Q: What does rev-vdW-DF2 give for CH3CCH adsorbed on Rh(100)?
A: The shortest C-Rh distance (adsorbate C, surface Rh) is 2.06 Å, the longest C-H bond length in the adsorbate is 1.11 Å and the longest intra-adsorbate C-C bond length is 1.51 Å.